First-principles data

PBEsol on r²SCAN+rVV10 geometries gives a slab model of the orthorhombic Pca21 Hf0.5Zr0.5O2 (111) surface (free-standing, 6 cation layers) (polar axis c, Hf and Zr in alternate planes, with 1 × (OH⁻ added on the positive face and H⁺ added on the negative face), doped with 2 Gd for Hf and 1 O vacancy per 45 Å² cell, dopants in the outermost cation layer at the polarization's negative face) (remark: the same calculation in r2SCAN+rVV10 missed its lab check; includes a lasting rearrangement of the host; the doped film is only metastable with the dopants in the middle) a seg. energy w.r.t. mid-slab (favorable if negative) of -0.696 eV per Gd.